Calculated properties

Crystal, System, Functional, Remark, Threshold recoil energy (at which the Hf leaves as HfBr2O) [eV]
"initially bare monoclinic HfO2(-111), then modified (O replaced by 2 Br: 0.8 per nm²)", "recoil ejection of HfBr2 from the surface, kick along the outward normal to the group HfBr2 as a whole with ligands that it shared with its neighbours, which has 5 Hf-O and 3 Br-Hf bonds to the surface and whose Hf lies 1.98 Å below the highest atom, 1.31 nm² cell at 0 K", r²SCAN molecular dynamics, "not checked against measurements; may be off, as the trajectory didn't conserve energy well; a weaker kick sends it skimming sideways, and might free it in the end; the threshold for a recoil of one of its atoms alone could be quite different", 17.4